- cubic Mo in Im-3m, Cl_Mo–Cl_Mo defect pair, 108-site cell, d = 2.59 Å (sites 2.73 Å apart), no host neighbours in common: r2SCAN (remark: this method missed its lab check on indium's pairs in Cu and Ag) binding energy Eb (positive values indicate an attractive interaction) 1.086 eV
- NiSi in Pnma, F-O pair (F off-centre on a vacant Si site and O off-centre on a vacant Ni site), MnP type structure, 96-site supercell, 2.47 Å apart, on lattice sites 2.26 Å apart, sharing no host neighbours, F beside 2 Ni, O beside 3 Si: PBEsol on rescaled r2SCAN geometries (remark: not checked against measurements; may include binding to the vacancies beside the guests; the interaction reaches far, so further shells and periodic images may matter) binding energy Eb (positive values indicate an attractive interaction) 0.963 eV
- cubic Ru-Al compound RuAl in Pm-3m, pair of nitrogen interstitials, CsCl-type host, 108-site supercell, N–N distance 2.43 Å, 1 host neighbour shared, environment of each N 2 Al + 2 Ru: PBEsol on rescaled r2SCAN geometries (remark: not checked against measurements) binding energy Eb (positive values indicate an attractive interaction) -0.680 eV
- cubic Cu in Fm-3m, Ge_Cu + O_i defect complex, 108-site supercell, pair separation 4.02 Å, 1 common host neighbor, O coordinated by 6 Cu: PBEsol on rescaled r2SCAN geometries (remark: not checked against measurements) binding energy Eb (positive values indicate an attractive interaction) -0.002 eV